DFT results

transition-state theory on optB88-vdW//r2SCAN+rVV10 run on amorphous TiO2 with 4.1 OH per nm², carrying the product of O-H* + MoF6 → O-MoF5* + HF (with that O pulled off the surface in the product's settled form), reaction MoOF5* + H2 → MoHOF4* + HF, lateral cell area 1.46 nm², under 10 Pa of gas (remark: not checked against measurements; one patch of a glass that a learned potential made; the adsorbed and transition states count from slightly different forms of the surface; the precursor's own reaction is doubtful; the reference surface relaxed to a lower form; the surface rearranged as it relaxed) finished: log10 of the net rate per site in s⁻¹, ignoring competing reactions (150 °C) = -16.1, log10 of the net rate per site in s⁻¹, ignoring competing reactions (250 °C) = -12.5, log10 of the net rate per site in s⁻¹, ignoring competing reactions (350 °C) = -10.1, log10 of the net rate per site in s⁻¹, ignoring competing reactions (450 °C) = -8.3
PBEsol ΔSCF on HSE06 geometries run on SiO2/Si(001), O atom (bonded to 1 H at 0.96 Å and 1 Si at 1.61 Å with an angle of 115°; 3.8 Å into the amorphous SiO2 from the interface) in a stack (remark: atoms' shifts narrowly missed their lab check; one small model of the interface) finished: core-level O 1s binding-energy shift (relative to the mean line inside the amorphous SiO2) = -0.18 eV, initial-state part of the O 1s shift (relative to the mean line inside the amorphous SiO2) = -0.42 eV, final-state (screening) part of the O 1s shift (relative to the mean line inside the amorphous SiO2) = 0.24 eV
rev-vdW-DF2 run on surface reaction MoOCl4_ads → MoCl4_ads + O_ads on Mo(110) with 3.6 × 10¹⁴ cm⁻² of preadsorbed C2H5, slab area 1.12 × 10⁻¹⁴ cm² per cell (remark: this method missed its lab check on clean surfaces' barriers; the barrier may be too high, as the path starts above the reactants' lowest state; the layer rearranges into a higher form than its reference, and a lower one may exist) finished: energy of the transition state relative to the gas-phase reactant = -5.07 eV, energy of the transition state less that on the clean surface, both relative to the gas = 0.85 eV
transition-state theory on r2SCAN+rVV10 run on bare Cu(111), reaction RuO4 → RuO3* + O* at a full inhibitor layer of 3-hexyne (bound by hexyne → C6H9* + ½ H2; 2.7 per nm²), less one molecule per cell,, 1.48 nm² cell, gas at 10 Pa (remark: not checked against measurements; the product can fall back, so it assumes a further step that takes 1 s; with estimated vibrations) finished: log10 of the net rate per site in s⁻¹, ignoring competing reactions (150 °C) = 1.0, log10 of the net rate per site in s⁻¹, ignoring competing reactions (250 °C) = 0.9, log10 of the net rate per site in s⁻¹, ignoring competing reactions (350 °C) = 0.9
DFT (r2SCAN) run on tetragonal copper dialuminide (I4/mcm), self-supporting film (orientation (100), thickness 0.8 nm), 8 atomic planes, both surfaces truncated at the Al plane 1.09 Å above the next Al plane, ordered array of 3.5 F adatoms per nm² on the upper surface, current in the [001] direction at 300 K, site-projected within atomic spheres finished: share of the ballistic conductance (layer 6 from the top, Cu) = 21.6 %, share of the ballistic conductance (layer 7 from the top, Al) = 9.8 %, share of the ballistic conductance (layer 8 from the top, Al) = 8.5 %
DFT (r2SCAN) run on amorphous In-Ga oxide (In:Ga = 1:1), H atom (neighbours Ga at 1.58 Å (which has 3 O), In at 2.29 Å (5 O); nearest O at 2.75 and 2.84 Å) at an O vacancy holding one H (charge 0; as H on metal; the missing O was bonded to 2 In and 1 Ga; nearest metals Ga at 1.8 Å, In at 2.3 Å, In at 2.6 Å, In at 3.7 Å and In at 3.7 Å) (remark: not checked against measurements; a learned potential made the glass; it may ionize in a larger cell; this form is never the stable one in HSE06) finished: isotropic ¹H hyperfine coupling = 16.9 MHz, principal ¹H hyperfine value (smallest in size) = 12.6 MHz, principal ¹H hyperfine value (middle in size) = 12.8 MHz, principal ¹H hyperfine value (largest in size) = 25.4 MHz
r2SCAN + Boltzmann transport with a constant mean free path run on cubic Mg4Rh7As6 (Im-3m), r2SCAN-optimized geometry (remark: not checked against measurements) finished: transverse orbital magnetoresistance Δρ/ρ (averaged over three axes, with field times mean free path at 100 T nm) = 2.9 %, transverse orbital magnetoresistance Δρ/ρ (averaged over three axes, with field times mean free path at 1000 T nm) = 57 %, longitudinal orbital magnetoresistance Δρ/ρ (averaged over three axes, with field times mean free path at 100 T nm) = 1.2 %, longitudinal orbital magnetoresistance Δρ/ρ (averaged over three axes, with field times mean free path at 1000 T nm) = 20 %
DFT (r2SCAN) run on B-Ta2O5 (C2/c), interstitial Cr finished: distance from the Cr atom to its nearest neighbour, O (charge 0) = 1.97 Å